Calculated properties

| formula | case | method | magnetic moment within the SiF3's atomic spheres (at 20.82 fs) [μB] | magnetic moment within the SiF3's atomic spheres (at 40.43 fs) [μB] | magnetic moment within the SiF3's atomic spheres (at 69.85 fs) [μB] | magnetic moment within the SiF3's atomic spheres (at 112.35 fs) [μB] | magnetic moment within the SiF3's atomic spheres (at 184.27 fs) [μB] |
|---|---|---|---|---|---|---|---|
| Si0.5Ge0.5(100)-(2×1), with one H on each dimer atom, then modified (H replaced by F: 6.5 per nm²) | recoil ejection of SiF3 from the surface, kick along the outward normal to the group SiF3 as a whole, which has 1 Si-Ge bond to the surface and whose Si lies 0.98 Å below the highest atom, 1.22 nm² cell at 0 K, one trajectory after a recoil of 3.594 eV | r²SCAN molecular dynamics | 0.00 | 0.00 | 0.00 | 0.34 | 0.44 |